Calculated properties

compound & space group & case & theory & average transverse strain [%] \\
\hline
ScAlN2 & P3m1 & -1.2% uniaxial strain along [11-20] & GGA-PBEsol & 0.456 \\
LuFe$_6$Ge$_3$Si$_3$ & No. 187 & +1.6% strain applied along the [0001] axis & GGA-PBEsol & -0.324 \\